First-principles data

We ran r²SCAN+D4 on orthorhombic LaFeO3 (#62) (remark: in its own antiferromagnetic order) and found that its magnetization M is 0.00 μB/atom. In the lab, it shows a saturation moment per atom of 0.0088 μB (orthorhombic perovskite, single crystal, in a saturating field, weak ferromagnetic moment of canted antiferromagnet, bulk). When CdCl2-type NiI2 (R-3m) is calculated with r²SCAN (remark: in its own antiferromagnetic order), the magnetization M is 0.00 μB/atom.